{"formula": "(0001) surface of β-Si3N4 covered by 6.0 NH2 and 6.0 NH per nm²", "case": "reaction N-H* + N-Hf(NEtMe)3* → (N)2Hf(NEtMe)2* + HNEtMe (later ligand exchange; following N-H* + Hf(NEtMe)4 → N-Hf(NEtMe)3* + HNEtMe; the grafted Hf is bonded to one NH and one NH2 of the surface), lateral cell area of 1.50 nm²", "xc": "r2SCAN+rVV10", "Bader charge of reacting H (TS) [e]": 0.48, "Bader charge of reacting Hf (TS) [e]": 2.49}
{"formula": "a-Si2N2O with mixed termination (1.7 NH2 + 3.4 OH + 3.4 NH per nm²)", "case": "reaction N-H* + MoCl5 → N-MoCl4* + HCl at a full inhibitor layer of (dimethylamino)trimethylsilane (bound by SiMe3(NMe2) + H* → SiC3H9* + C2H7N; 2.5 per nm²), slab cell with a surface area of 1.18 nm²", "xc": "r2SCAN+rVV10", "remark": "one patch of a glass that a learned potential made; the slab has a lower form", "q_Bader of the reacting H atom at the transition state [e]": 0.50, "q_Bader of the reacting Mo atom at the transition state [e]": 2.17, "q_Bader of the reacting Cl atom at the transition state [e]": -0.50}
{"formula": "amorphous HfO2 with 6.7 OH per nm²", "case": "reaction O-H* + Hf(OtBu)4 → O-Hf(OtBu)3* + tBuOH (Hf(OtBu)4 = tetrakis(tert-butoxo)hafnium) at a full inhibitor layer of aniline (bound by aniline + OH* → C6H6N* + H2O; 4.2 per nm²), less one molecule per cell,, 1.19 nm² cell", "xc": "r2SCAN+rVV10", "remark": "a surface atom is drawn up, over an unknown barrier; an unconfirmed saddle; one patch of a glass that a learned potential made", "q_Bader of the reacting H atom at the transition state [e]": 0.61, "q_Bader of the reacting Hf atom at the transition state [e]": 2.68}
{"formula": "a-TiO2 (4.1 OH/nm²)", "case": "reaction O-H* + RuO4 → O-RuO3(OH)*, slab cell with a surface area of 1.46 nm²", "xc": "r2SCAN+rVV10", "remark": "one patch of a glass that a learned potential made", "q_Bader of the reacting H atom at the transition state [e]": 0.62, "q_Bader of the reacting Ru atom at the transition state [e]": 2.44}
{"formula": "a-SiO2 (4.1 OH/nm²)", "case": "reaction O-H* + Hf(OtBu)4 → O-Hf(OtBu)3* + tBuOH (Hf(OtBu)4 = tetrakis(tert-butoxo)hafnium) at a full inhibitor layer of bis(dimethylamino)dimethylsilane (bound by SiMe2(NMe2)2 + H* → SiC4H12N* + C2H7N; 2.1 per nm²), less one molecule per cell,, slab cell with a surface area of 1.45 nm²", "xc": "r2SCAN+rVV10", "remark": "one patch of a glass that a learned potential made; the reference layer relaxed to a lower form; the slab has a lower form", "q_Bader of the reacting H atom at the transition state [e]": 0.63, "q_Bader of the reacting Hf atom at the transition state [e]": 2.66}
{"formula": "TiN(111), with a full layer of NH in the places of the next N", "case": "reaction N-H* + InMe3 → N-InMe2* + CH4 (first ligand exchange), lateral cell area of 0.93 nm²", "xc": "r2SCAN+rVV10", "Bader charge of reacting H (TS) [e]": 0.38, "Bader charge of reacting In (TS) [e]": 1.43, "Bader charge of reacting C (TS) [e]": -0.38}
{"formula": "hydroxylated monoclinic ZrO2(001) with 7.5 bridging OH/nm²", "case": "reaction O-H* + AlMe2Cl → O-AlMeCl* + CH4 (first ligand exchange), lateral cell area of 1.07 nm²", "xc": "r2SCAN+rVV10", "Bader charge of reacting H (TS) [e]": 0.39, "Bader charge of reacting Al (TS) [e]": 2.46, "Bader charge of reacting C (TS) [e]": -0.60}
{"formula": "α-phase Al2O3(0001) surface after hydroxylation, with an areal density of bridging OH of 15.3 nm⁻²", "case": "reaction O-H* + W(NtBu)2(NMe2)2 → O-W(NtBu)2(NMe2)* + HNMe2 (first ligand exchange), lateral cell area of 1.37 nm²", "xc": "r2SCAN+rVV10", "Bader charge of reacting H (TS) [e]": 0.58, "Bader charge of reacting W (TS) [e]": 2.55, "Bader charge of reacting N (TS) [e]": -1.17}
{"formula": "a-Ta2O5 (4.7 OH/nm²)", "case": "reaction O-H* + RuO4 → O-RuO3(OH)*, slab cell with a surface area of 1.27 nm²", "xc": "r2SCAN+rVV10", "remark": "one patch of a glass that a learned potential made; the slab has a lower form", "q_Bader of the reacting H atom at the transition state [e]": 0.63, "q_Bader of the reacting Ru atom at the transition state [e]": 2.42}
{"formula": "H-covered (11-20) face of 4H-SiC", "case": "reaction SiHCl(g) + H* → SiH2Cl* (insertion in a surface bond) at a surface Si atom, lateral cell area of 1.07 nm²", "xc": "r2SCAN+rVV10", "Bader charge of reacting H (TS) [e]": -0.75}
{"formula": "AlN(10-10) fully covered by NH2 on the top Al sites and H on the top N sites, one per site", "case": "reaction N-H* + AlEt3 → N-AlEt2* + C2H6 (first ligand exchange), lateral cell area of 0.93 nm²", "xc": "r2SCAN+rVV10", "Bader charge of reacting H (TS) [e]": 0.39, "Bader charge of reacting Al (TS) [e]": 2.42, "Bader charge of reacting C (TS) [e]": -0.46}
{"formula": "bare Ru(0001)", "case": "reaction C4H7O* + H2O → butanal + OH* at a full inhibitor layer of butanal (bound by butanal → C4H7O* + ½ H2; 3.8 per nm²), 1.57 nm² cell", "xc": "r2SCAN+rVV10", "q_Bader of the reacting H atom at the transition state [e]": 0.34}
{"formula": "hydroxylated bixbyite In2O3(111), OH_br density = 3.4 nm⁻² (br = bridging)", "case": "reaction O-H* + Sn(iPr)(NMe2)3 → O-Sn(iPr)(NMe2)2* + HNMe2 (first ligand exchange), lateral cell area of 1.78 nm²", "xc": "r2SCAN+rVV10", "Bader charge of reacting H (TS) [e]": 0.56, "Bader charge of reacting Sn (TS) [e]": 2.04, "Bader charge of reacting N (TS) [e]": -1.19}
{"formula": "clean (110) facet of Mo", "case": "reaction Hhfac → hfac* + H* (by O-H scission; Hhfac = hexafluoroacetylacetone (enol)), slab cell with a surface area of 1.12 nm²", "xc": "r2SCAN+rVV10", "q_Bader of the reacting H atom at the transition state [e]": 0.14}
{"formula": "biaxially strained (−3.0%) GaN(0001) with H termination outside the reaction site", "case": "reaction CH3* + H* → CH4(g) (recombinative desorption) at two neighbouring top atoms (Ga-CH3 and Ga-H), H adatoms at 0.75 per surface atom, 0.99 nm² cell", "xc": "r2SCAN+rVV10", "Bader charge of reacting H (TS) [e]": 0.09, "Bader charge of reacting C (TS) [e]": -0.42}
{"formula": "bare wz-ZnO(10-10)", "case": "etch step *OH + *OH → *O + H2O(g) (H2O forming from OH and a neighbouring OH; once the site has reacted with 2 HCl), A = 1.34 nm² per surface cell", "xc": "r2SCAN+rVV10", "q_Bader(H, reacting atom) at the TS [e]": 0.62}
{"formula": "bare (100)-oriented MgO substrate", "case": "etch step *OH + *OH → *O + H2O(g) (H2O forming from OH and a neighbouring OH; once the site has reacted with 2 HBr), 1.41 nm² slab model", "xc": "r2SCAN+rVV10", "remark": "the saddle covers only a later part of the step; charges from the smooth valence density", "QTAIM charge of the reacting H atom in the transition state [e]": 0.63}